Simulation summary

We ran DFT-r2SCAN on Ni4CuAl3(110) surface in P4/mmm (10.2 Å film) and found that its density of states within about 0.2 eV of the Fermi energy is 0.524 states/eV per atom.
When Zr8Cu(001) surface in I4/mmm (4.2 Å film) is calculated with DFT-PBEsol, the density of states within about 0.2 eV of the Fermi energy is 1.105 states/eV per atom.
We ran vdW-DF on a thin (10-11)-oriented layer of Mg2LaAs2 (about 10 Å thick (on the ordered crystal's own axes)) and found that its density of states within about 0.2 eV of the Fermi energy is 0.469 states/eV per atom.
We ran DFT-HSE06 on YScSb(100) surface in P4/nmm (6.4 Å film) and found that its density of states within about 0.2 eV of the Fermi energy is 0.922 states/eV per atom.
We ran DFT-r2SCAN on the (11-20) surface of Sc2ZrN2 in R-3m (8.0 Å film) and found that its density of states within about 0.2 eV of the Fermi energy is 0.699 states/eV per atom.
When the (100) surface of Pt7Sn3 in C2/m (15.2 Å film) is calculated with DFT-PBEsol, the density of states within about 0.2 eV of the Fermi energy is 0.328 states/eV per atom.
We ran r2SCAN+D3(BJ) on a 2D sheet of TaPdNiTe3 in P21/m (2 layers) and found that its density of states within about 0.2 eV of the Fermi energy is 0.342 states/eV per atom.
We ran mBEEF on MoPt5(010) surface in Cmmm (17.7 Å film) and found that its density of states within about 0.2 eV of the Fermi energy is 1.199 states/eV per atom.
We ran SG4 on Zr2PdSi2(100) surface in Immm (3.8 Å film) and found that its density of states within about 0.2 eV of the Fermi energy is 0.962 states/eV per atom.
When PdAu2Cu2Zn2(001) surface in C2/m (6.3 Å film) is calculated with r2SCAN+SOC, the density of states within about 0.2 eV of the Fermi energy is 0.346 states/eV per atom.
We ran r2SCAN+rVV10 on Sc4TiIn5 in P4/mmm and found that its density of states within about 0.2 eV of the Fermi energy is 0.558 states/eV per atom, its spin polarization P close to the Fermi level is 27.16 % and its maximum local spin moment is 0.610 μ_B.
When BaPdCuSb2(100) surface in P4/nmm (4.7 Å film) is calculated with TM (remark: doubtful), the density of states within about 0.2 eV of the Fermi energy is 0.430 states/eV per atom.
When BaCu2Si(100) surface in Pmmn (8.3 Å film) is calculated with GAM (remark: doubtful), the density of states within about 0.2 eV of the Fermi energy is 0.492 states/eV per atom.
We ran DFT-HSE06 on a thin (100)-oriented layer of HfRhSi (about 13 Å thick, with Nb for the outermost Hf) and found that its density of states within about 0.2 eV of the Fermi energy is 0.340 states/eV per atom, its spin polarization P close to the Fermi level is 16.55 % and its maximum local spin moment is 0.508 μ_B.
When the (110) surface of V2Pd5 in C2/c (8.7 Å film) is calculated with HISS, the density of states within about 0.2 eV of the Fermi energy is 0.264 states/eV per atom, the spin polarization P close to the Fermi level is 8.11 % and the maximum local spin moment is 2.486 μ_B.
We ran DFT-PBEsol on the (11-20) surface of Cr2GaN in R3m (4.2 Å film) and found that its density of states within about 0.2 eV of the Fermi energy is 0.784 states/eV per atom and its spin polarization P close to the Fermi level is 31.95 %.
When Zr2RuPd(110) surface in P4/mmm (4.6 Å film) is calculated with DFT-PBEsol, the density of states within about 0.2 eV of the Fermi energy is 0.700 states/eV per atom.
When a (11-20) film of SrAl (about 9 Å thick, with Sn for the outermost Al) is calculated with DFT-r2SCAN, the density of states within about 0.2 eV of the Fermi energy is 0.485 states/eV per atom.
When the (100) surface of LuZnSn2 in P4/nmm (6.4 Å film) is calculated with DFT-r2SCAN, the density of states within about 0.2 eV of the Fermi energy is 0.592 states/eV per atom.
When the (0001) surface of Rh2NiAl4 in R-3m (13.3 Å film) is calculated with DFT-HSE06, the density of states within about 0.2 eV of the Fermi energy is 0.262 states/eV per atom.
When WAlO4(010) surface in Cmmm (13.3 Å film) is calculated with DFT-r2SCAN, the density of states within about 0.2 eV of the Fermi energy is 0.311 states/eV per atom.
We ran DFT-r2SCAN on the (101) surface of HfTa4Nb5 in P4/mmm (12.9 Å film) and found that its density of states within about 0.2 eV of the Fermi energy is 1.164 states/eV per atom.
We ran DFT (LDA) on Rh2Ga2Ge in P-3m1 and found that its density of states within about 0.2 eV of the Fermi energy is 0.547 states/eV per atom.
We ran DFT-r2SCAN on a thin (001)-oriented layer of ScZr8 (about 9 Å thick, with Hf for the outermost Sc) and found that its density of states within about 0.2 eV of the Fermi energy is 1.355 states/eV per atom.